We ran DD-PBE0 on HSE06 geometries on a F dopant on a C site (F_C) in 4H-silicon carbide (4H polytype, charge 0, spin 1/2, on the quasi-cubic site of C, about Cs symmetry, nucleus: C with 4 Si at 1.83 to 1.89 Å, 1.83 Å from the atom with the most spin, mean of 2 alike) and found that its A_iso(¹³C) is 21.2 MHz, its ¹³C anisotropic hyperfine parameter b (A∥ = a + 2b) is 2.25 MHz and its Voronoi atomic spin population ρ is 0.031 electrons. We ran PBEsol on HSE06 geometries on a substitutional Cl atom (Cl_C) in cubic carbon (space group Fd-3m, no. 227) (charge -1, spin 1, about C2v symmetry, nucleus: C with 3 C at 1.48 to 1.49 Å and 1 Cl at 2.08 Å, with the most spin, mean of 2 alike) and found that its A_iso(¹³C) is 68.7 MHz, its ¹³C anisotropic hyperfine parameter b (A∥ = a + 2b) is 28.8 MHz and its Voronoi atomic spin population ρ is 0.474 electrons.